Task: estimate the DFT (r2SCAN) result for the screw-oriented perfect dislocation in cubic InAs (indium monoarsenide) (space group F-43m) (Burgers vector 1/2⟨110⟩, line along ⟨110⟩, core structure: glide set, reconstructed with a double period, dipole array with cores 21 Å apart) (remark: not checked against measurements).
Answer: θ_min (dislocation core) 91 deg, θ_max at the core 128 deg, minimum relative change in atomic Voronoi volume at the dislocation core, relative to bulk -3.9 % and upper limit of the per-atom Voronoi volume change with respect to the perfect crystal, core region 8.8 %

Q: What does DFT (r2SCAN) give for 90° Shockley partials in cubic GaP (gallium monophosphide) (space group F-43m) (Burgers vector 1/6⟨112⟩, line along ⟨110⟩, glide plane (111), core structure: glide set, with the double-period reconstruction, dipole array with cores 19 Å apart) (remark: not checked against measurements)?
A: The θ_min at the Ga core is 93 deg, the largest bond angle in the Ga core is 137 deg, the (ΔV/V_bulk)_min of the atomic Voronoi cells at the Ga core is -5.1 % and the most positive relative deviation of an atom's Voronoi cell volume from its bulk value at the Ga core is 8.3 %.

Q: What does DFT (r2SCAN) give for the threading edge (a-type) dislocation in AlN (space group P63mc) (Burgers vector 1/3⟨11-20⟩, line along [0001], glide plane (1-100), core structure: 4 ring, dipole array with cores 18 Å apart) (remark: not checked against measurements; microscopy shows another core structure)?
A: The θ_min (dislocation core) is 71 deg and the θ_max at the core is 149 deg.

Q: What does DFT (r2SCAN) give for the sessile Lomer edge dislocation in cubic BP (boron monophosphide) (space group F-43m) (Burgers vector 1/2⟨110⟩, line along ⟨110⟩, glide plane (001), core structure: 5/7 ring, dipole array with cores 15 Å apart) (remark: not checked against measurements; the crystal between the cell's cores is strongly sheared)?
A: The θ_min at the B core is 94 deg, the largest bond angle in the B core is 131 deg, the (ΔV/V_bulk)_min of the atomic Voronoi cells at the B core is -13.6 % and the most positive relative deviation of an atom's Voronoi cell volume from its bulk value at the B core is 25.3 %.

Task: estimate the DFT (r2SCAN) result for the perfect 60° dislocation in CdTe (space group F-43m) (Burgers vector 1/2⟨110⟩, line along ⟨110⟩, glide plane (111), core structure: glide set, with a 5/7 ring and a single period, dipole array with cores 22 Å apart) (remark: not checked against measurements).
Answer: θ_min at the Te core 83 deg, largest bond angle in the Te core 134 deg, (ΔV/V_bulk)_min of the atomic Voronoi cells at the Te core -5.6 % and most positive relative deviation of an atom's Voronoi cell volume from its bulk value at the Te core 9.8 %

Task: estimate the DFT (r2SCAN) result for the interstitial Frank partial in cubic ZnS (zinc monosulfide) (space group F-43m) (Burgers vector b = 1/3⟨111⟩, dislocation line ∥ ⟨110⟩, stacking fault plane (111), most stable core found, periodic dipole array, core–core distance 19 Å) (remark: not checked against measurements).
Answer: θ_min at the Zn core 72 deg, largest bond angle in the Zn core 154 deg, (ΔV/V_bulk)_min of the atomic Voronoi cells at the Zn core -8.8 % and most positive relative deviation of an atom's Voronoi cell volume from its bulk value at the Zn core 8.5 %

Task: estimate the DFT (r2SCAN) result for the interstitial Frank partial in cubic BAs (boron monoarsenide) (space group F-43m) (Burgers vector b = 1/3⟨111⟩, dislocation line ∥ ⟨110⟩, stacking fault plane (111), most stable core found, periodic dipole array, core–core distance 17 Å) (remark: not checked against measurements; the cell has little or no gap, so it may not be converged).
Answer: θ_min at the As core 81 deg and largest bond angle in the As core 141 deg

Q: What does DFT (r2SCAN) give for the sessile Lomer edge dislocation in cubic InP (indium monophosphide) (space group F-43m) (Burgers vector 1/2⟨110⟩, line along ⟨110⟩, glide plane (001), core structure: 5/7 ring, dipole array with cores 21 Å apart) (remark: not checked against measurements; the crystal between the cell's cores is strongly sheared)?
A: The θ_min at the In core is 99 deg, the largest bond angle in the In core is 133 deg, the (ΔV/V_bulk)_min of the atomic Voronoi cells at the In core is -9.2 % and the most positive relative deviation of an atom's Voronoi cell volume from its bulk value at the In core is 22.1 %.